First-principles data

According to r2SCAN+rVV10, (Mg, Hf) co-doped layered hexagonal GaN with 16.7% Mg and 16.7% Hf on the cation sites, layers held flat (epitaxially strained to the (0001) plane of the wurtzite phase at 0% biaxial strain, single Ga32Mg8Hf8N48 SQS) has a volume per cation site of 22.68 Å³, a c/a ratio of 1.487 and a mean in-plane stress (positive if tensile) of -19.3 GPa.
At the transition-state theory with Eckart tunneling on ωB97M-V//ωB97X-D3(BJ) level, the gas-phase oxidative addition Pt(PF3)3 + HI → PtHI(PF3)3 (remark: this method missed its lab check on rates; a lower saddle may exist; part of the path wasn't followed, so the barrier may be higher; overstated, as the saddle lies below the reactants; may be far slower at low pressure) shows a log10 of the reaction probability per collision (100 °C, high-pressure limit) of -2.0, a log10 of the reaction probability per collision (200 °C, high-pressure limit) of -2.3, a log10 of the reaction probability per collision (300 °C, high-pressure limit) of -2.6 and a log10 of the reaction probability per collision (400 °C, high-pressure limit) of -2.7.
At the r2SCAN ΔSCF on HSE06 geometries level, an O atom (bonded to 1 Si at 1.62 Å and 1 Hf at 2.02 Å with an angle of 149°; 2.5 Å from the defect's centre; 1.3 Å into the amorphous SiO2 from the interface) at an O vacancy with added 2 H (charge +2; 0.9 Å into the monoclinic HfO2 from the interface) in a stack of monoclinic HfO2(001) film on an amorphous SiO2 substrate (remark: atoms' shifts narrowly missed their lab check; one small model of the interface) shows a core-level O 1s binding-energy shift (relative to the same atom without the defect) of 0.72 eV.
At the r2SCAN + T-matrix and Boltzmann transport level, interstitial C in monoclinic HfO2 (space group P21/c) (neutral, averaged over directions) (remark: this method missed its lab check; the host's anharmonic force constants fit less well than usual; its structure depends on the supercell's size) shows a lattice thermal conductivity at 300 K (1e17 defects/cm³) of 13.0 W/(m K), a lattice thermal conductivity at 300 K (1e18 defects/cm³) of 13.0 W/(m K), a lattice thermal conductivity at 300 K (1e19 defects/cm³) of 12.8 W/(m K), a lattice thermal conductivity at 300 K (1e20 defects/cm³) of 11.4 W/(m K) and a lattice thermal conductivity at 300 K (1e21 defects/cm³) of 6.86 W/(m K).
At the HISS level, an N dangling bond (two Si back-bonds) carrying added H in the interface region of Si3N4 on polar GaN (a-Si3N4/GaN(0001) Ga-face, interface 1, 3.3 Å into the a-Si3N4) (remark: one site in one model; a lower structure may be missing; a form with H as a separate proton is probably lower; not checked against measurements) shows a binding energy (positive if bound) relative to a free H atom (charge 0 before and after) of 4.86 eV and a binding energy (positive if bound) relative to a free H atom (Fermi level at the VBM of GaN) of 4.54 eV.
At the HSE level, the (F_O–Vac_O) defect complex in alpha-quartz silica (space group P3221, No. 154) (total spin moment of 1 μB in the +2 charge state and 0 μB in the +1 charge state, with a metastable structure in the +1 charge state) (remark: one charge is never the lowest (negative U); the pair isn't bound at some charges) shows a transition level above valence band (+2/+1) of 2.41 eV and a transition level below conduction band (+2/+1) of 5.42 eV.
According to ωB97M-V/C-PCM//B3LYP-D4, Si–O bond cleavage in Si(OSiH3)F2-OSiH3 (a cluster model of SiO2) by HF2⁻ in aqueous solution (2 additional explicit H₂O, etchant at 1 mol L⁻¹, associative reaction path) (remark: this method missed its lab check) has a Gibbs energy barrier at 25 °C (largest rise from the reactants or any minimum reached first) of 33.7 kJ/mol and a log10 of the Eyring rate per bond in s⁻¹ (25 °C, 1 mol/L of etchant) of 6.9.
According to r2SCAN+rVV10, a shorted parallel-plate capacitor made of (0001)-oriented WZ Ga0.67Sc0.33N and (001)-oriented, aluminum-terminated RhAl electrodes (8 cation monolayers, alloy ordered with zigzag chains of the minor cation, misfit taken up by straining the CsCl-type RhAl, atomically abrupt interfaces, no domain walls) (remark: this method missed its lab check; includes any change in the interface's bonding) has a change in the electron barrier on polarization switching (pointing away from the electrode minus toward it) of -1.26 eV and an effective screening length of -0.045 Å.
At the HISS level, a near-interface carbon interstitial in SiO2/4H-SiC(1-100) (1.2 Å past interface 2 into the amorphous SiO2, for q = +2 bound to 1 C + 3 Si, for q = -2 bound to 4 Si) (remark: one site in one model; shallow levels aren't counted; includes a wider rearrangement of the stack; its rebonding leaves an atom further out short of a bond; the defect moves or rebonds away from this site; its depth differs with its charge) shows a stable charge with the Fermi level at the VBM of 4H-SiC of 2 e and a stable charge with the Fermi level at the CBM of 4H-SiC of -1 e.
At the HSE06 on r2SCAN geometries level, a Ga atom (neighbours O at 1.81, 1.86 and 1.88 Å; nearest metal Zn at 2.68 Å; 1.88 Å from the defect) with the most spin in its sphere at an O vacancy holding one H (charge 0; as H on metal; the missing O was bonded to 1 In, 1 Ga and 1 Zn; nearest metals Ga at 1.9 Å, Zn at 1.9 Å, In at 2.5 Å, Ga at 2.6 Å and In at 2.9 Å) in InGaZnO4 with an amorphous structure (remark: a learned potential made the glass; it may ionize in a larger cell; this form is never the stable one in HSE06) shows a net s spin on the atom (in its PAW sphere) of 0.108 electrons, a net p spin on the atom (in its PAW sphere) of 0.124 electrons and a net d spin on the atom (in its PAW sphere) of 0.010 electrons.
According to LC-ωPBE-D3(BJ)/SMD//B3LYP-D4, the aqueous cleavage of the Si-N bond of Si(OSiH3)3-NHSiH3 (a cluster model of silicon oxynitride) by HF2⁻ with NH4⁺ (3 further explicit waters, etchant at 1 mol/L, its parts already together, associative path) (remark: this method missed its lab check) has a Gibbs energy of the reactant complex relative to the separated reactants (25 °C) of 29.8 kJ/mol, a Gibbs energy of the first transition state relative to the separated reactants (Si-F forms and H transfer, 25 °C) of 53.4 kJ/mol, a Gibbs energy of the first intermediate relative to the separated reactants (adduct, 25 °C) of 33.8 kJ/mol, a Gibbs energy of the second transition state relative to the separated reactants (H transfer, 25 °C) of 49.2 kJ/mol, a Gibbs energy of the second intermediate relative to the separated reactants (adduct, 25 °C) of 7.0 kJ/mol and a Gibbs energy of the third transition state relative to the separated reactants (Si-N breaks, 25 °C) of 27.0 kJ/mol.
According to ωB97M-V/C-PCM//B3LYP-D4, aqueous Si–Si hydrolysis of the silicon model cluster Si(SiH3)F2–SiH3 (1 M etchant, no further explicit water, direct path not via an adduct) (remark: this method missed its lab check) has a Gibbs energy of the reactant complex relative to the separated reactants (25 °C) of 9.7 kJ/mol, a Gibbs energy of the transition state relative to the separated reactants (Si-O forms, Si-Si breaks and H transfer, 25 °C) of 141.4 kJ/mol and a Gibbs energy of the product complex relative to the separated reactants (25 °C) of -107.3 kJ/mol.
At the LAK on r2SCAN geometries level, an O atom (bonded to 3 Ga; 3.43 Å from the defect) at an O vacancy holding two H (charge +2; as one H on metal and a hydroxyl; the missing O was bonded to 3 Ga; nearest metals Ga at 1.7 Å, Ga at 2.1 Å, Ga at 2.9 Å, Ga at 3.3 Å and Ga at 3.4 Å) in Ga2O3 with an amorphous structure (remark: such values missed their lab check; a learned potential made the glass) shows a quadrupole coupling C_Q of ¹⁷O of 5.65 MHz.
According to TASK, V_O near the a-HfO2/a-In2O3 interface (interface 1, depth 0.6 Å into a-In2O3, CN(Hf) = 1, CN(In) = 2) (remark: one site in one model; shallow levels aren't counted; a lower state of another sort isn't counted; a lower structure may be missing) has a stable charge with the Fermi level at the VBM of amorphous In2O3 of 2 e and a stable charge with the Fermi level at the CBM of amorphous In2O3 of 0.00 e.
According to r2SCAN on HSE06 geometries, the K_Ga defect in GaN (gallium nitride) (charge -1, spin 1/2, about Cs symmetry, nucleus: N with 4 Ga at 1.93 to 1.96 Å, 2.81 Å from the atom with the most spin, mean of 2 alike) (remark: in a test radical the isotropic part was over 25% off the all-electron value) has an isotropic ¹⁴N hyperfine coupling a of 5.45 MHz and an axial ¹⁴N hyperfine coupling b (A∥ = a + 2b) of 2.59 MHz.
According to r2SCAN on HSE06 geometries, the (Cl_O–H_i) defect complex in monoclinic zirconia (space group P21/c, No. 14) (charge +1, spin 1/2, on the O site with 3 Zr at a mean 2.09 Å, about C1 symmetry, nucleus: O with 4 Zr at 2.15 to 2.25 Å, 2.17 Å from the atom with the most spin) (remark: this charge is never the stable one) has a quadrupole coupling eQVzz/h of ¹⁷O of -1.11 MHz and a net spin on the atom (in its Voronoi cell) of 0.035 electrons.
According to LDA, rock salt AlN with Be on 16.7% of the cation sites and Ge on 16.7% of the cation sites (stress-free, one quasi-random Al32Be8Ge8N48 cell) (remark: not checked against measurements) has a lattice constant a of 4.010 Å.
At the r²SCAN level, the (S_Si–Se_Si) defect complex in Si (silicon) (charge-state-specific ground-state geometry) shows a relaxation volume (charge +2, Fermi level at the valence band top) of 6.6 Å³, a relaxation volume (charge +2, Fermi level at the conduction band bottom) of 0.9 Å³, a slope of the formation energy with tensile biaxial strain in the (001) plane (charge +2, Fermi level at the valence band top) of -50 meV/%, a slope of the formation energy with tensile strain under uniaxial stress along [110] (charge +2, Fermi level at the valence band top, minimum over orientations) of -86 meV/% and a slope of the formation energy with tensile strain under uniaxial stress along [110] (charge +2, Fermi level at the valence band top, maximum over orientations) of 39 meV/%.
According to HSE, the Ru_Ge defect in rutile germanium dioxide (space group P42/mnm, No. 136) (charge +1, spin 3/2, about D2h symmetry, nucleus: Ge with 6 O at 1.85 to 1.91 Å, 2.93 Å from the atom with the most spin, mean of 2 alike) (remark: the isotropic part lacks core polarization) has a principal ⁷³Ge hyperfine value (smallest in size) of -6.79 MHz, a principal ⁷³Ge hyperfine value (middle in size) of -6.80 MHz and a principal ⁷³Ge hyperfine value (largest in size) of -8.00 MHz.
According to r²SCAN, regular Si-O bond near the a-Y2O3/a-SiO2 interface (0.7 Å into the amorphous SiO2 from interface 1, total charge 0, reaction: among the atoms of Si-O + a free H atom, a step that breaks Y-O, Y-O and Si-O and forms Y-O, Y-O, Y-O and O-H) (remark: one path at one site in one model; an end point may not be fully relaxed; may include a change elsewhere in the stack; not checked against measurements) has a reaction energy (final less initial state) of -0.50 eV.
At the r²SCAN level, an In atom (bonded to 4 O; 3.49 Å from the defect) at interstitial H (charge -1; as H on metal; nearest metals Zn at 1.7 Å, Zn at 1.7 Å, Zn at 2.1 Å, In at 3.4 Å and Zn at 3.5 Å) in amorphous In-Zn oxide (In:Zn = 1:1) (remark: such values missed their lab check, which had only other elements; a learned potential made the glass; usually not the lowest form at this charge; includes a lasting rearrangement of the glass) shows a quadrupole coupling C_Q of ¹¹⁵In of 401 MHz and a field-gradient asymmetry η of 0.07.
At the r2SCAN on r2SCAN+rVV10 geometries level, a C atom (bonded to H and 2 C) of intact adsorbed hexafluoroacetylacetone (enol) on bare, unpassivated (110) GaAs (surface coverage 0.74 nm⁻²) shows a Bader charge of C (ground state) of 0.04 e, a Bader charge of C (with the core hole, counting its charge) of -1.22 e and an adsorbate's gain of Bader electrons with the core hole (which overstates the charge transfer) of 0.30.
According to RPBE on r2SCAN geometries, Bi on Ni's site in amorphous Ni50Ta50 (mean over sites) (remark: not checked against measurements; a learned potential made the glass; some hops end in hardly any well; only 1 site gave a value; sites were chosen for an easy hop of the host's atom) has a barrier to hop into a neighbouring Ni vacancy of 2.22 eV.
At the r²SCAN level, a Ga atom (bonded to 4 O; to 5 O without the defect; 1.98 Å from the defect) at an O vacancy (charge +2; the missing O was bonded to 4 Ga; nearest metals Ga at 2.0 Å, Ga at 2.1 Å, Ga at 2.3 Å, Ga at 2.4 Å and Ga at 3.6 Å) in a-GaZnO (Ga:Zn = 5:1) (remark: not checked against measurements; a learned potential made the glass; without the cell's charged background, about 0.2 eV higher per unit of positive charge; with the core hole its sign may differ) shows an initial-state Ga 1s binding-energy shift (relative to its element's mean in the defect-free film) of 0.28 eV and an initial-state Ga 1s binding-energy shift (relative to the same atom without the defect) of 0.43 eV.